- TlSbF₄ in C2: r2SCAN meta-GGA total (electronic + ionic) dielectric constant 10.2
- Li2Ga2Se3Te in C2, -1% biaxial strain in the (010) plane: DFT (PBEsol) total (electronic + ionic) dielectric constant 9.2
- Bi₃Sb₃WO₁₂ in R3: DFT (PBEsol) total (electronic + ionic) dielectric constant 39.3
- CsK2ScP2O8 in P-3m1, +2.4% uniaxial strain along [11-20]: DFT (PBEsol) total (electronic + ionic) dielectric constant 11.0